With r²SCAN+rVV10, we obtain for dichlorobis(cyclopentadienyl)hafnium adsorbed on a full inhibitor layer of (dimethylamino)trimethylsilane (bound by SiMe3(NMe2) + H* → SiC3H9* + C2H7N; 2.5 per nm²), less one molecule per cell, on amorphous HfO2 with 6.7 OH per nm² (1.19 nm² cell) (remark: not checked against measurements; one patch of a glass that a learned potential made) an adsorption energy of the intact molecule, negative when bound of -1.06 eV.
With rev-vdW-DF2//r²SCAN+rVV10, we obtain for H2 adsorbed on a full inhibitor layer of butylphosphonic acid (bound by BuPO3H2 → PC4H10O3* + ½ H2; 5.4 per nm²) on bare Cu(111) (1.48 nm² cell) (remark: r2SCAN+rVV10 missed its lab check on layers' densities and losses; includes a rearrangement of the surface) an adsorption energy of the intact molecule, negative when bound of -0.04 eV.
Calculations on MoOCl4 adsorbed on a full inhibitor layer of ethanol (bound by EtOH + OH* → C2H5O* + H2O; 3.4 per nm²), less one molecule per cell, on amorphous SiO2 with 4.1 OH per nm² (1.45 nm² cell) with rev-vdW-DF2//r²SCAN+rVV10 (remark: not checked against measurements; one patch of a glass that a learned potential made; the slab has a lower form) yield an adsorption energy of the intact molecule, negative when bound of -0.86 eV.
Calculations on hexanethiol adsorbed on clean Mo(110) (surface cell area 1.12 nm²) with rev-vdW-DF2//r²SCAN+rVV10 (remark: this method missed its lab check on desorption) yield an adsorption energy of the intact molecule, negative when bound of -2.03 eV.
Calculations on ZrCl4 adsorbed on amorphous Si3N4 film surface with NH2 and NH site densities of 4.3 and 4.3 nm⁻², respectively (surface cell area 1.16 nm²) with HSE06-D3(BJ)//r²SCAN+rVV10 (remark: not checked against measurements; one patch of a glass that a learned potential made; the slab has a lower form) yield an adsorption energy of the intact molecule, negative when bound of -2.35 eV.
Calculations on (2,4-dimethylpentadienyl)(ethylcyclopentadienyl)ruthenium adsorbed on a full inhibitor layer of acetylacetone (enol) (bound by Hacac → C5H7O2* + ½ H2; 2.5 per nm²), less one molecule per cell, on bare Ru(0001) (1.57 nm² cell) with rev-vdW-DF2//r²SCAN+rVV10 (remark: not checked against measurements) yield an adsorption energy of the intact molecule, negative when bound of -0.88 eV.
With optB88-vdW//r²SCAN+rVV10, we obtain for octylphosphonic acid adsorbed on clean TiN (100) facet (surface cell area 1.78 nm²) (remark: not checked against measurements; crowded by its periodic images; the adsorbed molecule has all but reacted) an adsorption energy of the intact molecule, negative when bound of -2.08 eV.
Calculations on HfCl4 adsorbed on a full inhibitor layer of butylamine (bound by BuNH2 → C4H10N* + ½ H2; 6.1 per nm²), less one molecule per cell, on bare W(110) (1.48 nm² cell) with optB88-vdW//r²SCAN+rVV10 (remark: not checked against measurements) yield an adsorption energy of the intact molecule, negative when bound of -0.56 eV.